Simulation summary

Sc2Mg (space group Cmcm) was studied in r2SCAN, where its ratio of absorption cross-section to particle volume for a small sphere suspended in water at wavelengths of 400 to 700 nm equals 22 μm²/μm³ and its ratio of absorption cross-section to particle volume for a small sphere suspended in water at wavelengths of 700 to 1350 nm equals 5.3 μm²/μm³.